First-principles data

formula  space group  method  calculated energy band gap [eV]
In₃AlAs₂Sb₂  P3m1  mBEEF  0.0